Computed values

We ran HSE06 on Rb2GdTbTe4 [P-3m1] (remark: 4f levels left out) and found that its calculated direct band gap is 1.98 eV.

We ran HSE06 on monoclinic BeMnSi₂O₆ [C2/c] and found that its calculated direct band gap is 5.08 eV.